Ni [Fm-3m], spins alternating (001) planes | optB88-vdW (remark: doubtful: it includes the strain energy of another functional's geometry) | relative energy E_rel (FM-initialized state taken as zero) 52.36 meV per Ni atom